DFT results

HSE06 predicts that the (001) surface of Ba2CuO8P2 (space group C2/m, #12) (19.8 Å thick) (remark: not the ground state) has a maximum local spin moment of 0.771 Bohr magnetons.
HSE06 predicts that the Mn_Cr defect in CrGaTa (space group C2/m, #12) (1 in every 12 substituted) has an energy of substitution of 0.80 eV.
r2SCAN predicts that LuS4Te2Y3 (space group C2, #5) has an average distance d_avg from Lu to the 6 nearest atoms of 2.799 angstrom and an average distance d_avg from Y to the 6 nearest atoms of 2.838 angstrom.
rVV10 predicts that the Cl_Se defect (site 4 of 4) in CrSe4Ta2Te2 (space group P3m1, #156) (doped with 6.25% chlorine) (remark: doubtful) has a cell length a of 3.501 angstrom, a lattice parameter c of 20.50 angstrom, a doped-site bond distance d_avg, averaged over the 3 nearest neighbours of 2.660 angstrom and a relative change in mean atomic volume of 0.029 %.